## akimotoite (magnesium metasilicate)
BLYP results
formation energy: -2.7 eV per atom
experimental value: formation enthalpy -1486.6 kJ/mol (ilmenite, 298.15 K)

## zircon terbium vanadate
vdW-DF2 results
formation energy: -3.4 eV per atom